Relaxed structures from a DFT study of C on Si's site near the interface of SiO2 on 4H-SiC(1-100)

They can include metastable forms and reference structures, such as a clean host or a free molecule. Learned potentials proposed many of the starting structures, and made any amorphous part.

A periodic cell (C81H4O69Si111), relaxed in r2SCAN:
265
Lattice="12.3112 0 0 0 10.0772 0 -0.1149 0.7693 25.09" pbc="T T T"
Si 7.628 5.168 0.191
Si 4.522 5.282 0.207
C 7.767 7.072 0.209
C 4.607 7.194 0.167
H 3.026 10.037 0.187
Si 1.481 5.296 0.348
C 1.495 7.185 0.251
Si 10.772 5.147 0.388
C 10.752 7.038 0.385
Si 6.099 2.694 1.14
C 9.16 4.544 1.134
C 6.079 4.578 1.061
Si 3.059 7.768 1.141
Si 6.168 7.775 1.059
Si -0.006 2.655 1.187
Si 9.191 2.7 1.229
Si 3.026 2.786 1.151
C 0.012 4.542 1.236
C 3.021 4.678 1.235
Si 9.219 7.761 1.203
Si 12.289 7.765 1.196
C 3.043 9.637 1.21
C 12.244 9.645 1.208
C 6.173 9.658 1.163
C 9.199 9.656 1.182
Si 4.598 0.207 2.025
C 4.557 2.103 2.011
Si 1.504 0.193 2.072
Si 7.67 0.193 2.091
Si 10.728 0.189 2.101
C 1.532 2.103 2.075
C 7.638 2.089 2.068
C 10.746 2.083 2.079
Si 6.114 5.219 2.881
Si 9.185 5.215 2.921
C 3.062 7.141 2.926
C 6.153 7.119 2.858
Si -0.012 5.212 3.017
Si 3.037 5.26 3.009
C 9.212 7.111 2.953
C 12.286 7.104 2.953
Si 4.573 2.708 3.802
Si 7.655 2.708 3.828
Si 10.746 2.702 3.839
C 4.592 4.597 3.808
C 7.648 4.596 3.804
C 10.727 4.589 3.821
Si 1.518 7.696 3.847
Si 7.668 7.739 3.814
Si 10.75 7.738 3.84
Si 4.608 7.758 3.786
C 1.504 9.601 3.846
C 4.599 9.643 3.805
C 7.672 9.627 3.847
Si 1.516 2.736 3.866
C 10.738 9.624 3.856
C 1.514 4.664 4.045
Si 3.047 0.172 4.703
Si 6.127 0.19 4.707
Si 9.206 0.185 4.734
Si 12.287 0.172 4.727
C 3.047 2.07 4.703
C 6.116 2.082 4.689
C 9.202 2.081 4.715
C 12.285 2.072 4.713
C 1.51 5.217 5.614
Si 4.544 5.236 5.568
Si 7.66 5.23 5.583
Si 10.785 5.233 5.583
C 1.514 6.918 5.612
C 4.602 7.125 5.569
C 7.669 7.123 5.591
C 10.746 7.117 5.608
C 0.127 4.659 6.398
C 2.884 4.659 6.396
Si 0.002 2.736 6.463
Si 3.007 2.734 6.451
Si 6.116 2.709 6.453
Si 9.218 2.71 6.486
C 6.094 4.596 6.458
C 9.233 4.599 6.477
Si -0.014 7.689 6.495
Si 3.045 7.688 6.475
Si 6.132 7.749 6.472
Si 9.211 7.747 6.49
C -0.014 9.595 6.489
C 3.032 9.595 6.47
C 6.128 9.639 6.479
C 9.217 9.638 6.503
C 4.564 2.096 7.31
C 7.664 2.088 7.345
Si 4.572 10.258 7.343
C 1.497 2.069 7.357
C 10.774 2.107 7.378
Si 1.507 10.249 7.371
Si 7.671 10.27 7.368
Si 10.768 10.264 7.384
Si -0.01 5.234 8.242
Si 3.013 5.231 8.242
Si 6.113 5.229 8.222
C 6.142 7.121 8.241
Si 9.215 5.233 8.252
C -0.034 7.119 8.291
C 3.057 7.118 8.273
C 9.212 7.126 8.265
Si 1.487 2.695 9.126
Si 4.583 2.709 9.067
Si 7.662 2.713 9.113
C 4.586 4.597 9.129
C 7.654 4.601 9.081
Si 4.618 7.735 9.137
Si 7.675 7.753 9.147
C 4.592 9.621 9.114
C 7.679 9.639 9.14
Si 10.76 2.718 9.172
C 1.488 4.585 9.151
C 10.748 4.609 9.173
Si 1.513 7.748 9.155
Si 10.733 7.752 9.179
C 1.501 9.632 9.156
C 10.759 9.643 9.169
C 3.051 2.049 9.913
C 6.104 2.076 9.946
C 9.2 2.086 10.008
Si 3.059 10.23 10.008
Si 6.125 10.269 9.987
Si 9.218 10.278 10.04
C -0.015 2.1 10.107
Si -0.023 10.274 10.085
Si 7.645 5.239 10.828
Si 1.482 5.237 10.915
C 1.517 7.128 10.933
C 4.662 7.117 10.923
C 7.68 7.137 10.932
Si 4.636 5.224 10.959
Si 10.727 5.261 10.996
C 10.712 7.154 10.989
Si 3.034 2.701 11.61
Si 6.063 2.68 11.701
C 3.033 4.59 11.74
C 9.123 4.563 11.749
Si 9.21 2.689 11.781
C 6.201 4.553 11.835
Si 3.11 7.7 11.774
Si -0.032 7.766 11.81
Si 6.172 7.804 11.826
C 3.073 9.571 11.793
C 6.136 9.679 11.755
C 9.221 9.697 11.832
Si -0.017 2.756 11.926
C -0.048 4.652 11.924
Si 9.174 7.819 11.872
C -0.021 9.629 11.883
C 1.61 2.05 12.648
C 4.515 2.093 12.588
C 7.602 2.121 12.616
C 10.731 2.091 12.713
Si 1.567 10.222 12.69
Si 4.592 10.279 12.65
Si 7.647 10.332 12.666
Si 10.759 10.295 12.792
O 8.698 4.955 13.122
O 3.284 6.928 13.229
O 12.233 7.107 13.313
Si 2.991 5.337 13.448
Si 7.154 4.458 13.503
O 6.381 7.5 13.457
O 8.972 7.568 13.507
Si 0.077 5.508 13.614
H 10.657 2.485 13.736
O 2.122 2.524 13.949
O 7.311 2.846 13.868
Si 3.766 2.775 14.123
H 4.628 9.822 14.055
O 1.562 5.248 14.188
O 1.724 9.714 14.221
O 7.607 9.727 14.184
O 4.005 4.403 14.323
Si 7.652 8.097 14.334
O 10.819 9.831 14.366
O 6.648 5.131 14.847
O 11.385 5.091 14.808
O 4.198 2.075 15.488
O 2.792 7.735 15.744
Si 1.76 8.995 15.666
O 7.646 7.819 15.928
Si 11.186 9.411 15.894
O 0.234 8.517 15.96
Si 11.344 4.685 16.375
Si 6.116 5.16 16.371
O 11.028 3.098 16.461
O 5.081 6.407 16.453
O 9.953 8.676 16.605
O 11.522 0.615 16.803
Si 3.991 7.522 16.831
O 2.283 10.094 16.752
Si 4.204 2.836 16.918
O 5.497 3.78 16.946
O 2.966 3.861 17.101
O 0.461 4.932 17.14
O 10.137 5.457 17.104
O 4.628 9.023 17.091
Si 8.501 8.352 17.241
O 7.435 5.263 17.252
Si 11.706 2.034 17.475
O 0.945 2.424 17.721
Si 3.592 10.146 17.721
Si 1.542 3.928 17.845
O 4.181 1.569 17.934
Si 8.802 5.533 18.017
O 7.773 9.639 17.965
O 3.261 7.098 18.221
O 8.668 7.143 18.346
O 11.038 2.143 18.936
O 8.888 4.367 19.16
O 3.193 9.59 19.193
O 1.816 4.335 19.384
Si 8.019 10.204 19.503
Si 3.341 8.01 19.562
O 9.593 9.79 19.624
O 7.891 1.787 19.786
O 4.823 7.769 20.152
Si 8.561 3.248 20.324
O 11.7 8.16 20.348
Si 11.284 2.16 20.539
O 2.091 7.603 20.477
O 7.015 9.317 20.478
Si 10.676 9.374 20.747
Si 1.207 4.341 20.882
O 0.204 3.081 21.023
O 9.908 2.79 21.106
O 0.39 5.738 21.068
Si 0.615 7.346 21.076
Si 6.116 8.065 21.074
O 11.539 10.718 21.052
O 6.949 6.678 21.243
O 7.785 4.176 21.445
O 9.682 8.97 21.948
O 2.429 4.152 21.965
Si 7.807 5.644 22.17
O 9.251 6.416 22.37
O 5.493 8.331 22.538
O 0.619 7.902 22.581
Si 9.383 7.888 23.078
O 2.938 8.96 23.122
Si 2.726 4.508 23.517
Si 4.476 8.923 23.621
O 7.307 5.469 23.718
Si 1.407 8.791 23.656
O 0.777 10.309 23.699
O 4.969 10.489 23.742
O 4.072 5.423 23.79
O 7.651 0.902 23.862
O 10.506 0.878 23.9
O 1.441 5.418 23.939
O 8.004 8.244 23.907
H 10.754 5.483 24.074
O 10.659 8.122 24.056
Si 11.994 1.046 24.58
Si 6.174 1.117 24.557
Si 9.076 1.209 24.604
O 2.848 3.264 24.594
O 5.958 2.727 24.75
O -0.077 2.664 24.792
O 9.085 2.832 24.816

A periodic cell (C81H4O69Si111, charge +1, net moment 1 μB), relaxed in r2SCAN:
265
Lattice="12.3112 0 0 0 10.0772 0 -0.1149 0.7693 25.09" pbc="T T T"
Si 7.624 5.17 0.182
Si 4.521 5.287 0.207
C 7.766 7.074 0.207
C 1.494 7.185 0.247
C 4.606 7.196 0.167
H 3.04 10.027 0.174
Si 1.48 5.298 0.349
Si 10.772 5.149 0.389
C 10.75 7.039 0.383
Si 6.1 2.695 1.135
Si 3.032 2.792 1.142
C 9.158 4.545 1.131
C 6.077 4.58 1.061
Si 3.059 7.766 1.131
Si 6.167 7.777 1.054
Si 9.187 2.701 1.222
Si 12.298 2.659 1.176
C 0.013 4.545 1.249
C 3.017 4.681 1.247
Si 9.217 7.762 1.199
Si 12.289 7.763 1.187
C 3.045 9.638 1.203
C 12.241 9.645 1.2
C 6.172 9.66 1.159
C 9.197 9.657 1.177
Si 1.502 0.204 2.04
Si 4.6 0.207 2.018
C 4.556 2.104 2.01
Si 7.669 0.193 2.085
Si 10.725 0.188 2.092
C 1.531 2.109 2.055
C 7.637 2.09 2.066
C 10.744 2.083 2.075
Si 6.118 5.222 2.873
Si 9.178 5.217 2.912
C 3.055 7.142 2.929
C 6.151 7.12 2.858
Si 12.287 5.208 3.024
Si 3.047 5.258 3.017
C 9.212 7.112 2.953
C 12.294 7.103 2.956
Si 1.513 2.674 3.844
Si 4.582 2.707 3.794
Si 7.654 2.708 3.823
Si 10.734 2.701 3.83
C 4.596 4.598 3.806
C 7.647 4.597 3.802
C 10.72 4.588 3.818
Si 7.667 7.741 3.811
Si 10.75 7.736 3.838
Si 1.517 7.761 3.806
Si 4.609 7.757 3.783
C 4.6 9.643 3.804
C 7.671 9.628 3.844
C 1.503 9.651 3.819
C 10.737 9.622 3.853
C 1.511 4.633 4.09
Si 3.056 0.176 4.696
Si 6.129 0.19 4.706
Si 9.203 0.184 4.732
Si 12.277 0.175 4.719
C 3.05 2.074 4.699
C 6.115 2.083 4.689
C 9.201 2.081 4.715
C 12.278 2.074 4.709
C 1.506 4.812 5.617
Si 4.542 5.233 5.554
Si 7.66 5.234 5.578
Si 10.786 5.229 5.568
C 4.594 7.125 5.573
C 7.669 7.124 5.59
C 10.752 7.115 5.612
C 1.513 7.318 5.609
C 0.168 4.627 6.375
C 2.841 4.63 6.376
Si -0.015 2.674 6.473
Si 3.02 2.672 6.461
Si 6.122 2.714 6.452
Si 9.21 2.714 6.484
C 6.086 4.6 6.455
C 9.241 4.601 6.474
Si 6.135 7.748 6.476
Si 9.207 7.746 6.494
Si 3.079 7.752 6.495
Si 12.262 7.751 6.516
C 3.051 9.646 6.481
C 6.129 9.64 6.479
C 9.215 9.638 6.502
C 12.277 9.644 6.499
C 4.578 2.103 7.319
C 7.663 2.09 7.346
C 1.496 2.071 7.365
C 10.759 2.112 7.387
Si 1.506 10.252 7.385
Si 4.591 10.27 7.357
Si 7.671 10.271 7.372
Si 10.748 10.275 7.399
Si 6.112 5.232 8.223
C 6.142 7.123 8.241
Si 0.003 5.231 8.25
Si 2.998 5.228 8.252
Si 9.215 5.235 8.253
C -0.035 7.119 8.283
C 3.057 7.118 8.264
C 9.21 7.127 8.266
Si 1.485 2.694 9.143
Si 4.585 2.714 9.079
Si 7.661 2.716 9.117
C 4.578 4.601 9.12
C 7.653 4.603 9.078
Si 4.622 7.735 9.144
C 4.593 9.622 9.118
C 7.679 9.642 9.142
Si 10.757 2.722 9.184
C 1.488 4.585 9.159
C 10.754 4.611 9.164
Si 1.512 7.746 9.159
Si 7.674 7.755 9.153
Si 10.728 7.751 9.187
C 1.5 9.631 9.159
C 10.757 9.644 9.172
C 3.051 2.05 9.916
C 6.104 2.079 9.949
C 9.199 2.088 10.01
Si 3.061 10.23 10.017
Si 6.127 10.27 9.996
Si 9.216 10.28 10.049
C -0.017 2.1 10.111
Si -0.026 10.273 10.094
Si 7.643 5.241 10.83
Si 1.481 5.24 10.93
C 1.517 7.13 10.932
C 4.661 7.119 10.923
C 7.679 7.138 10.932
Si 4.634 5.227 10.965
Si 10.729 5.264 11.001
C 10.711 7.156 10.99
Si 3.035 2.702 11.619
Si 6.062 2.682 11.709
C 3.033 4.591 11.742
C 9.122 4.564 11.745
Si 9.21 2.69 11.789
C 6.2 4.555 11.832
Si 3.109 7.703 11.779
Si -0.033 7.769 11.815
Si 6.173 7.806 11.832
C 3.073 9.573 11.796
C 6.136 9.681 11.759
C 9.22 9.699 11.836
Si -0.018 2.758 11.937
C -0.049 4.654 11.928
Si 9.172 7.821 11.879
C -0.021 9.631 11.886
C 4.515 2.094 12.591
C 7.602 2.123 12.619
C 1.61 2.051 12.654
C 10.729 2.092 12.717
Si 1.567 10.223 12.7
Si 4.592 10.28 12.658
Si 7.646 10.334 12.674
Si 10.758 10.295 12.801
O 8.697 4.96 13.115
O 3.285 6.93 13.229
O 12.233 7.108 13.314
Si 7.154 4.464 13.507
Si 2.992 5.339 13.456
O 6.38 7.501 13.457
O 8.969 7.569 13.509
Si 0.074 5.511 13.625
H 10.656 2.486 13.742
O 7.309 2.851 13.867
O 2.122 2.528 13.95
Si 3.767 2.776 14.133
H 4.628 9.82 14.06
O 1.561 5.25 14.188
O 1.727 9.709 14.224
O 7.605 9.726 14.188
O 4.007 4.404 14.323
Si 7.651 8.096 14.342
O 10.82 9.826 14.368
O 6.644 5.137 14.845
O 11.38 5.092 14.811
O 4.203 2.072 15.491
O 2.794 7.731 15.746
Si 1.762 8.991 15.674
O 7.644 7.817 15.932
Si 11.186 9.407 15.901
O 0.234 8.513 15.96
Si 11.346 4.685 16.381
Si 6.12 5.159 16.376
O 11.029 3.098 16.46
O 5.082 6.404 16.456
O 9.95 8.673 16.605
O 11.522 0.615 16.801
Si 3.992 7.519 16.836
O 2.285 10.092 16.755
Si 4.21 2.833 16.925
O 5.503 3.776 16.945
O 2.971 3.858 17.101
O 0.468 4.931 17.134
O 10.145 5.461 17.113
O 4.629 9.019 17.094
O 7.446 5.26 17.243
Si 8.499 8.351 17.246
Si 11.707 2.033 17.475
O 0.947 2.423 17.718
Si 3.595 10.143 17.726
Si 1.546 3.926 17.841
O 4.185 1.565 17.938
Si 8.805 5.533 18.02
O 7.77 9.639 17.965
O 3.261 7.094 18.224
O 8.665 7.142 18.35
O 11.04 2.141 18.936
O 8.887 4.368 19.165
O 3.194 9.586 19.197
O 1.816 4.333 19.381
Si 8.017 10.206 19.501
Si 3.34 8.007 19.564
O 9.591 9.79 19.622
O 7.89 1.787 19.786
O 4.82 7.765 20.161
Si 8.562 3.245 20.323
O 11.697 8.157 20.346
Si 11.284 2.158 20.538
O 2.09 7.6 20.481
O 7.014 9.318 20.479
Si 10.675 9.373 20.741
Si 1.203 4.338 20.875
O 0.205 3.077 21.026
O 9.908 2.787 21.108
O 0.386 5.734 21.069
Si 0.611 7.341 21.069
Si 6.119 8.065 21.07
O 11.538 10.716 21.055
O 6.957 6.68 21.244
O 7.786 4.172 21.45
O 9.683 8.967 21.948
O 2.427 4.154 21.964
Si 7.807 5.64 22.166
O 9.251 6.408 22.387
O 5.503 8.329 22.542
O 0.615 7.894 22.581
Si 9.383 7.887 23.074
O 2.938 8.955 23.121
Si 2.721 4.509 23.51
Si 1.405 8.788 23.643
Si 4.477 8.922 23.611
O 7.297 5.468 23.716
O 0.778 10.307 23.697
O 4.961 10.49 23.743
O 4.062 5.428 23.798
O 7.647 0.904 23.858
O 10.502 0.877 23.894
O 8.008 8.252 23.913
O 1.434 5.409 23.95
H 10.775 5.475 24.08
O 10.659 8.122 24.058
Si 6.17 1.119 24.549
Si 11.99 1.045 24.565
Si 9.073 1.209 24.594
O 2.851 3.266 24.593
O 5.954 2.729 24.748
O -0.081 2.664 24.788
O 9.084 2.832 24.813

A periodic cell (C81H4O69Si111, charge +1, net moment 1 μB), relaxed in r2SCAN:
265
Lattice="12.3112 0 0 0 10.0772 0 -0.1149 0.7693 25.09" pbc="T T T"
Si 7.63 5.16 0.185
Si 4.543 5.265 0.16
C 7.768 7.064 0.207
C 1.496 7.165 0.24
C 4.612 7.178 0.156
H 3.029 10.008 0.182
Si 10.749 5.129 0.34
Si 1.488 5.276 0.301
C 10.747 7.02 0.377
Si 6.103 2.685 1.136
Si 3.035 2.76 1.111
C 9.159 4.533 1.135
C 6.082 4.569 1.058
Si 3.062 7.743 1.125
Si 6.169 7.766 1.05
Si 12.301 2.628 1.153
Si 9.19 2.688 1.224
C -0.006 4.517 1.159
C 3.046 4.658 1.169
Si 12.29 7.743 1.183
Si 9.219 7.752 1.197
C 3.05 9.608 1.206
C 6.172 9.649 1.16
C 9.197 9.647 1.179
C 12.237 9.618 1.196
Si 1.502 0.147 2.048
Si 4.599 0.195 2.018
C 1.535 2.044 2.024
C 4.556 2.093 2.005
Si 7.669 0.185 2.086
Si 10.727 0.177 2.092
C 7.639 2.081 2.069
C 10.75 2.072 2.074
Si 3.072 5.238 2.928
Si 6.117 5.215 2.875
Si 9.185 5.209 2.917
Si 12.268 5.191 2.93
C 3.064 7.116 2.928
C 6.153 7.114 2.857
C 9.214 7.105 2.953
C 12.286 7.081 2.955
C 1.519 4.521 3.663
Si 1.518 2.667 3.801
Si 4.572 2.7 3.795
Si 7.656 2.705 3.825
Si 10.749 2.694 3.832
C 4.584 4.593 3.809
C 7.65 4.594 3.805
C 10.74 4.583 3.821
Si 1.519 7.657 3.844
Si 7.668 7.738 3.811
Si 10.748 7.737 3.835
Si 4.612 7.756 3.779
C 4.598 9.639 3.805
C 7.672 9.625 3.847
C 1.504 9.569 3.855
C 10.74 9.62 3.854
Si 3.05 0.163 4.703
Si 6.128 0.191 4.706
Si 9.206 0.186 4.732
Si 12.285 0.164 4.728
C -0.017 2.071 4.71
C 3.04 2.07 4.7
C 6.113 2.083 4.688
C 9.206 2.082 4.715
Si 7.661 5.237 5.581
Si 4.538 5.261 5.563
Si 10.795 5.258 5.579
C 4.603 7.139 5.571
C 7.669 7.129 5.593
C 10.745 7.131 5.61
C 1.512 6.882 5.707
C 1.508 5.355 5.997
C 0.173 4.693 6.422
C 2.839 4.692 6.418
Si 0.022 2.734 6.467
Si 2.987 2.731 6.455
Si 6.113 2.718 6.45
Si 9.221 2.719 6.483
C 6.082 4.607 6.458
C 9.247 4.609 6.476
Si 3.075 7.712 6.5
Si 12.266 7.714 6.523
Si 6.138 7.761 6.478
Si 9.205 7.759 6.496
C -0.014 9.604 6.497
C 3.032 9.604 6.478
C 6.127 9.65 6.482
C 9.218 9.649 6.505
C 4.555 2.116 7.309
C 7.664 2.102 7.345
C 1.498 2.071 7.372
C 10.784 2.126 7.377
Si 1.507 10.252 7.384
Si 4.576 10.271 7.35
Si 7.671 10.283 7.372
Si 10.764 10.278 7.392
Si 6.116 5.241 8.226
C 6.142 7.132 8.245
Si 9.213 5.245 8.256
Si -0.024 5.258 8.315
Si 3.027 5.254 8.316
C 3.063 7.129 8.293
C 9.212 7.137 8.269
C 12.271 7.132 8.312
Si 1.486 2.698 9.145
Si 4.583 2.715 9.076
Si 7.662 2.725 9.116
C 4.593 4.605 9.143
C 7.654 4.612 9.083
C 4.593 9.636 9.12
C 7.679 9.651 9.143
Si 10.76 2.724 9.182
C 1.489 4.594 9.169
C 10.739 4.617 9.189
Si 1.513 7.764 9.175
Si 4.629 7.752 9.155
Si 7.674 7.765 9.156
Si 10.721 7.769 9.198
C 1.501 9.643 9.166
C 10.758 9.658 9.175
C 3.052 2.06 9.922
C 6.105 2.088 9.949
C 9.199 2.098 10.011
Si 3.061 10.241 10.022
Si 6.128 10.281 9.996
Si 9.215 10.291 10.049
C -0.017 2.111 10.117
Si -0.026 10.284 10.098
Si 7.644 5.251 10.836
Si 1.482 5.248 10.946
C 1.517 7.138 10.944
C 4.664 7.129 10.933
C 7.68 7.148 10.936
Si 4.641 5.237 10.985
Si 10.724 5.274 11.02
C 10.71 7.166 10.999
Si 3.037 2.711 11.625
Si 6.064 2.689 11.71
Si 9.21 2.697 11.791
C 3.035 4.6 11.753
C 6.204 4.563 11.843
C 9.119 4.573 11.759
Si 3.112 7.712 11.789
Si -0.034 7.779 11.825
Si 6.175 7.816 11.838
C 3.074 9.582 11.801
C 6.136 9.69 11.761
C 9.22 9.709 11.837
Si -0.018 2.766 11.943
C -0.049 4.662 11.937
Si 9.171 7.832 11.884
C -0.021 9.641 11.89
C 4.517 2.102 12.594
C 7.603 2.13 12.622
C 1.611 2.061 12.659
C 10.729 2.1 12.722
Si 1.567 10.232 12.704
Si 4.594 10.289 12.661
Si 7.647 10.342 12.677
Si 10.757 10.303 12.804
O 8.696 4.965 13.128
O 3.287 6.937 13.238
O 12.233 7.117 13.322
Si 7.154 4.467 13.518
Si 2.993 5.347 13.467
O 6.38 7.508 13.462
O 8.968 7.577 13.513
Si 0.074 5.52 13.633
H 10.653 2.494 13.746
O 7.31 2.853 13.872
O 2.126 2.536 13.956
Si 3.771 2.783 14.137
H 4.631 9.829 14.064
O 1.561 5.258 14.198
O 1.725 9.718 14.228
O 7.605 9.734 14.19
O 4.01 4.411 14.33
Si 7.65 8.103 14.347
O 10.816 9.828 14.368
O 11.373 5.096 14.809
O 6.645 5.138 14.857
O 4.213 2.075 15.491
O 2.791 7.739 15.746
Si 1.758 8.997 15.677
O 7.641 7.82 15.936
Si 11.182 9.408 15.9
O 0.231 8.516 15.959
Si 11.334 4.687 16.379
Si 6.114 5.166 16.385
O 11.017 3.1 16.456
O 5.078 6.413 16.456
O 9.948 8.671 16.604
O 11.515 0.617 16.798
Si 3.989 7.528 16.837
O 2.278 10.098 16.759
Si 4.206 2.838 16.924
O 5.495 3.785 16.956
O 2.96 3.859 17.078
O 0.458 4.934 17.127
O 10.133 5.463 17.108
O 4.624 9.028 17.096
Si 8.499 8.353 17.25
O 7.434 5.269 17.26
Si 11.698 2.036 17.47
O 0.938 2.425 17.706
Si 3.588 10.15 17.73
Si 1.539 3.928 17.826
O 4.175 1.573 17.94
Si 8.801 5.536 18.026
O 7.77 9.642 17.965
O 3.257 7.101 18.223
O 8.667 7.146 18.355
O 11.034 2.141 18.932
O 8.891 4.368 19.166
O 3.189 9.592 19.2
O 1.819 4.333 19.363
Si 8.02 10.204 19.502
Si 3.337 8.012 19.564
O 9.593 9.786 19.619
O 7.894 1.785 19.788
O 4.818 7.771 20.157
Si 8.566 3.244 20.324
O 11.696 8.15 20.346
Si 11.287 2.156 20.532
O 2.089 7.601 20.481
O 7.019 9.313 20.478
Si 10.678 9.37 20.739
Si 1.214 4.33 20.859
O 0.213 3.071 21.011
O 11.543 10.713 21.046
O 9.913 2.786 21.108
O 0.394 5.724 21.057
Si 0.612 7.332 21.066
Si 6.118 8.063 21.067
O 6.944 6.671 21.24
O 7.788 4.169 21.45
O 2.449 4.133 21.93
O 9.685 8.975 21.948
Si 7.805 5.639 22.161
O 9.246 6.418 22.362
O 5.506 8.331 22.539
O 0.613 7.877 22.579
Si 9.383 7.888 23.068
O 2.939 8.943 23.116
Si 2.753 4.49 23.474
Si 1.407 8.772 23.638
Si 4.478 8.917 23.609
O 4.105 5.4 23.747
O 7.311 5.464 23.716
O 0.776 10.287 23.689
O 4.957 10.486 23.746
O 7.645 0.893 23.859
O 10.496 0.854 23.892
O 1.468 5.404 23.896
O 8.01 8.244 23.913
H 10.69 5.475 24.022
O 10.661 8.118 24.053
Si 11.986 1.018 24.559
Si 6.169 1.111 24.55
Si 9.071 1.197 24.595
O 2.863 3.244 24.558
O 5.959 2.721 24.749
O -0.089 2.637 24.765
O 9.086 2.819 24.815
